Simulation summary

r²SCAN run on orthorhombic YCuS₂ (Pnma), evaluated at temperature T = 300 K finished: frequency at 50% cumulative lattice thermal conductivity for 100 nm grains = 49 cm⁻¹, frequency at 90% cumulative lattice thermal conductivity for 100 nm grains = 156 cm⁻¹
HSE06 + spin-orbit coupling run on monoclinic magnesium ultraphosphate (P2₁/c), holes in the valence band (remark: The holes are so heavy that they may hop rather than move in bands, which the calculation assumes) finished: thermoelectric power (TEP) at 300 K with doping of 1e+18 per cubic centimetre = 741 μV/K, thermoelectric power (TEP) at 300 K with doping of 1e+19 per cubic centimetre = 543 μV/K, thermoelectric power (TEP) at 300 K with doping of 1e+20 per cubic centimetre = 344 μV/K, thermoelectric power (TEP) at 300 K with doping of 1e+21 per cubic centimetre = 143 μV/K
HSE06 + spin-orbit coupling run on monoclinic Na₂Zn₂O₃ (P2₁/c), holes in the valence band finished: highest power factor normalised by the relaxation time at 300 K = 9.4 ×10¹⁰ W/(m K² s), highest power factor normalised by the relaxation time at 600 K = 25 ×10¹⁰ W/(m K² s), highest power factor normalised by the relaxation time at 900 K = 36 ×10¹⁰ W/(m K² s)
r2SCAN+rVV10 run on rock-salt PbTe (Fm-3m), at 300 K finished: force from third-order IFCs as % of that from second-order IFCs at classical thermal displacements = 26, 4ph percentage of the scattering rate of heat-carrying modes = 20, 100 × κC/(κP + κC) = 5
HSE06 + spin-orbit coupling run on rhombohedral Ba₃YScS₆ (R3̄c), holes in the valence band finished: thermoelectric power (TEP) at 600 K with doping of 1e+18 per cubic centimetre = 763 μV/K, thermoelectric power (TEP) at 600 K with doping of 1e+19 per cubic centimetre = 565 μV/K, thermoelectric power (TEP) at 600 K with doping of 1e+20 per cubic centimetre = 369 μV/K, thermoelectric power (TEP) at 600 K with doping of 1e+21 per cubic centimetre = 186 μV/K
r²SCAN run on cubic Ba₂ZnTeO₆ (Fm3̄m), evaluated at temperature T = 600 K finished: cutoff frequency for 50% of the phonon heat transport = 81 cm⁻¹, cutoff frequency for 90% of the phonon heat transport = 495 cm⁻¹
r²SCAN run on BeCN2 (I-42d) finished: static dielectric constant = 6.5
r²SCAN run on MgZnS2 (Pmn21), at 300 K finished: force from third-order IFCs as % of that from second-order IFCs at classical thermal displacements = 21, 4ph percentage of the scattering rate of heat-carrying modes = 10, 100 × κC/(κP + κC) = 1